DFT results

Q: What does r2SCAN+rVV10 give for the (10-11) surface of Ti3Nb2Al2 (space group R-3m) (7.6 Å film) (remark: doubtful: it includes the strain energy of another functional's geometry)?
A: The E_surf is 2.54 J/m2.

Task: estimate the MACE-MPA-0 (machine-learned potential) result for the (100) surface plane of Mg1 Ni2 P2 (space group I4/mmm, no. 139) (5.7 Å film).
Answer: E_surf 0.88 J/m2

Task: estimate the LDA result for the (100) surface of Bi2O2S (space group Pnnm) (5.7 Å film) (remark: doubtful: it includes the strain energy of another functional's geometry).
Answer: E_surf 0.73 J/m2

Q: What does r2SCAN give for the (001) surface plane of Ca2 Na3 O6 Ta1 (space group Fddd, no. 70) (4.9 Å film)?
A: The E_surf is 1.16 J/m2.

Task: estimate the r2SCAN+SOC result for the (10-10) surface of Zr2V3Pt (space group P63/mmc) (8.8 Å film) (remark: doubtful: it includes the strain energy of another functional's geometry).
Answer: E_surf 2.43 J/m2

Q: What does r2SCAN+D3(BJ) give for the (010) surface plane of As1 Cd1 P1 Si1 (space group Cc, no. 9) (12.2 Å film) (remark: doubtful: it includes the strain energy of another functional's geometry)?
A: The E_surf is 0.87 J/m2.

Task: estimate the PBEsol result for the (11-20) surface of SnGe3S2Se2 (space group R3m) (5.9 Å film).
Answer: E_surf 0.42 J/m2

Task: estimate the PET-MAD-S 1.6 (machine-learned potential) result for the (110) surface plane of Ga2 Ge1 Te1 (space group I-42d, no. 122) (8.4 Å film).
Answer: E_surf 0.62 J/m2

Task: estimate the MACE-MPA-0 (machine-learned potential) result for the (100) surface plane of Al1 Co1 Ti1 (space group Cmcm, no. 63) (7.7 Å film).
Answer: E_surf 2.05 J/m2

Task: estimate the SevenNet-0 (machine-learned potential) result for the (10-10) surface plane of Ga1 O3 V1 (space group P6₃/mmc, no. 194) (5.5 Å film).
Answer: E_surf 0.87 J/m2

Q: What does LDA give for the (0001) surface plane of Ag2 S2 Sr1 (space group P-3m1, no. 164) (6.9 Å film) (remark: doubtful: it includes the strain energy of another functional's geometry)?
A: The E_surf is 0.48 J/m2.

Q: What does LAK give for the (100) surface plane of B1 La1 S3 (space group P2₁/m, no. 11) (15.1 Å film) (remark: doubtful: it includes the strain energy of another functional's geometry)?
A: The E_surf is 0.29 J/m2.

Task: estimate the PBEsol result for the (10-10) surface of Sc3IrGa5 (space group P-62m) (22.8 Å film).
Answer: E_surf 1.66 J/m2

Q: What does PBEsol give for the (11-20) surface plane of Ag1 Al4 Cu1 (space group P3m1, no. 156) (4.2 Å film) (remark: doubtful: the cells may differ in a second way, such as a distortion that only some of them made, so their differences needn't come from the stated change)?
A: The E_surf is 1.18 J/m2.

Q: What does vdW-DF2 give for the (100) surface plane of Pt1 Sr2 Zn1 (space group P2₁/m, no. 11) (11.5 Å film) (remark: doubtful: it includes the strain energy of another functional's geometry)?
A: The E_surf is 0.43 J/m2.

Task: estimate the MACE-MPA-0 (machine-learned potential) result for the (11-20) surface of Pt2CuIn4 (space group R-3m) (10.7 Å film).
Answer: E_surf 0.71 J/m2

Task: estimate the HSE12s result for the (001) surface plane of ordered Mg₁.₅Zn₄.₅Al (space group Immm, no. 71) (11.7 Å film) (remark: doubtful: it includes the strain energy of another functional's geometry).
Answer: E_surf 0.80 J/m2

Task: estimate the LDA result for the (100) surface plane of Ag1 Mg1 Rb1 Te2 (space group I-4m2, no. 119) (6.7 Å film) (remark: doubtful: it includes the strain energy of another functional's geometry).
Answer: E_surf 0.51 J/m2

Task: estimate the PBEsol result for the (001) surface of Ti2NbSi6 (space group C222) (13.1 Å film).
Answer: E_surf 2.19 J/m2

Task: estimate the BEEF-vdW result for the (001) surface of TaNbGe (space group Pnma) (4.2 Å film) (remark: doubtful: it includes the strain energy of another functional's geometry).
Answer: E_surf 2.17 J/m2

Q: What does PBEsol give for the (110) surface of V4Mo5 (space group C2/m) (7.4 Å film)?
A: The E_surf is 3.36 J/m2.

Task: estimate the r2SCAN+SOC result for the (11-20) surface plane of Ga1 Mg4 Pt2 Si1 (space group P-6m2, no. 187) (10.8 Å film) (remark: doubtful: it includes the strain energy of another functional's geometry).
Answer: E_surf 1.22 J/m2

Q: What does r2SCAN give for the (001) surface plane of Co4 Ge6 Hf1 (space group I-42m, no. 121) (12.8 Å film)?
A: The E_surf is 1.29 J/m2.

Task: estimate the r2SCAN result for the (11-20) surface of KICl2 (space group P63/mmc) (5.0 Å film).
Answer: E_surf 0.09 J/m2